Formula	Space group	System	Method	Remark	Result
Ge-I	-	substitutional iridium (Ir<sub>Ge</sub>)	DD-RSH-CAM	an unsure finite-size correction; unreliable, as a larger cell changes the relaxation energy greatly; this method missed its lab check on levels	relaxation energy (electron capture at charge 0) 0.28 eV
amorphous In-Zn-O with In:Zn = 5:1	-	O atom (bonded to 3 In and 1 Zn; 2.53 Å from the defect) at interstitial H (charge -1; as H on metal; nearest metals In at 1.9 Å, In at 2.0 Å, Zn at 2.7 Å, In at 2.9 Å and In at 3.5 Å)	DFT (r2SCAN)	not checked against measurements; a learned potential made the glass; usually not the lowest form at this charge; includes a lasting rearrangement of the glass; without the cell's charged background, about 0.2 eV higher per unit of positive charge; with the core hole its sign may differ	initial-state O 1s binding-energy shift (relative to its element's mean in the defect-free film) -0.61 eV; initial-state O 1s binding-energy shift (relative to the same atom without the defect) -0.42 eV
pristine α-Fe<sub>2</sub>O<sub>3</sub>(01-12)	-	reaction Fe(hfac)3* + 3 H* (on O) → Fe vacancy holding 3 H + Fe(hfac)3(g) at a top Fe atom (originally bonded to 5 O), A = 1.35 nm² per surface cell	RPBE//r²SCAN+rVV10	not checked against measurements; a state may be metastable; another spin state is close in energy; crowded by its periodic images	desorption energy of the etch product -1.36 eV
rutile TiO<sub>2</sub>	-	aluminum-hydrogen pair (Al<sub>Ti</sub>–H<sub>i</sub>), charge +1, spin 1/2, about C1 symmetry, nucleus: H with 1 O at 0.98 Å, part of the defect, 2.89 Å from the atom with the most spin	DD-PBE0 on HSE06 geometries	-	isotropic ¹H hyperfine coupling a 0.27 MHz; axial ¹H hyperfine coupling b (A∥ = a + 2b) 2.47 MHz; net spin on the atom (in its Voronoi cell) 0.000 electrons
hexagonal Ti<sub>3</sub>SiC<sub>2</sub>	P6<sub>3</sub>/mmc, no. 194	O bound to the Ti vacancy, lowest of the inequivalent Ti sites, O coordinated by 3 Ti, one Si atom relocated from its own site to an Ti site, vacancy formation included, O from O<sub>2</sub> gas, removed Ti referenced to the pure element	RPBE on rescaled r²SCAN geometries	not checked against measurements	solution energy (without zero-point energy) 1.19 eV; solution energy (with zero-point energy from r2SCAN) 1.22 eV
4H-SiC	P6<sub>3</sub>mc, no. 186	carbon-nitrogen pair (C<sub>Si</sub>–N<sub>C</sub>), 4H polytype, charge 0, spin 1/2, on the hexagonal site of C and the quasi-cubic site of Si, about Cs symmetry, nucleus: C with 3 C at 1.57 Å, part of the defect and with the most spin	hybrid DFT (HSE06)	-	principal ¹³C hyperfine value (smallest in size) 46.8 MHz; principal ¹³C hyperfine value (middle in size) 46.8 MHz; principal ¹³C hyperfine value (largest in size) 233 MHz; core-polarization part of the isotropic ¹³C hyperfine coupling -75.4 MHz
antipolar orthorhombic (Pbca) Hf0.5Zr0.5O2 with Ca on 3.12% of the cation sites and Ta on 6.25% of the cation sites	-	stress-free, one quasi-random Zr15Hf14Ta2CaO64 cell	DFT (r2SCAN)	not checked against measurements	shortest edge of the pseudocubic cell 5.024 Å; middle edge of the pseudocubic cell 5.082 Å; longest edge of the pseudocubic cell 5.248 Å
bilayer of PtSSe (S-Pt-Se from the bottom) on PtSe<sub>2</sub> in AbC AcB stacking	-	stacking listed bottom to top, anions in uppercase, layers strained to a common in-plane lattice constant	rev-vdW-DF2	not checked against measurements	valence band maximum relative to the vacuum above -4.950 eV; conduction band minimum relative to the vacuum above -4.455 eV